DFT results

| crystal | space group | system | theory | remark | surface energy [J/m2] |
|---|---|---|---|---|---|
| orthorhombic MnCoO4(110) surface | No. 74 | 8.0 Å slab | MACE-MPA-0 (machine-learned potential) | - | 0.86 |
| tetragonal WRu3CoSi5(110) surface | No. 99 | 8.2 Å slab | DFT-PBEsol | - | 1.69 |
| monoclinic MgGaAs(100) surface | No. 5 | 3.7 Å slab | DFT-PBEsol | - | 0.52 |
| FeB-type titanium monosilicide(110) surface | No. 62 | 7.9 Å slab | DFT-PBEsol | - | 2.10 |
| orthorhombic CsBr3 (cesium tribromide) | No. 62 | (010)-oriented surface, 13.1 Å slab | PET-OMat-S+D3(BJ) (machine-learned potential) | - | 0.13 |
| cubic RuPdP(110) surface | No. 216 | 9.8 Å slab | optB88-vdW | - | 1.72 |
| Ir5Pt | Cmmm | (100) surface, 7.7 Å film | vdW-DF-cx | doubtful: it includes the strain energy of another functional's geometry | 3.57 |
| rhombohedral Ga5N2P2Sb(11-20) surface | No. 160 | 3.6 Å slab | BEEF-vdW | doubtful: it includes the strain energy of another functional's geometry | 0.19 |
| YAuAgIn | F-43m | (110) surface, 7.3 Å film | r2SCAN+rVV10 | - | 1.27 |
| cubic Ti2FeIr(110) surface | No. 225 | 8.5 Å slab | DFT (LDA) | doubtful: it includes the strain energy of another functional's geometry | 2.38 |
| tetragonal BaAu2GaAl(100) surface | No. 129 | 4.6 Å slab | hybrid DFT (HSE06) | doubtful: it includes the strain energy of another functional's geometry | 0.71 |
| tetragonal CaPt3P(100) surface | No. 107 | 4.0 Å slab | hybrid DFT (HSE06) | doubtful: it includes the strain energy of another functional's geometry | 1.13 |
| Ti4GaS8 | F-43m | (001) surface, 9.8 Å film | DFT (r2SCAN) | - | 0.29 |
| monoclinic Cd3ZnS3Te(010) surface | No. 8 | 10.3 Å slab | DFT-PBEsol | - | 0.24 |
| monoclinic Cd2Zn3SSe4(100) surface | No. 5 | 9.1 Å slab | r2SCAN+D4 | doubtful: it includes the strain energy of another functional's geometry | 0.84 |
| tetragonal KMnTe2(100) surface | No. 119 | 4.3 Å slab | vdW-DF-C09 | doubtful: it includes the strain energy of another functional's geometry | 0.54 |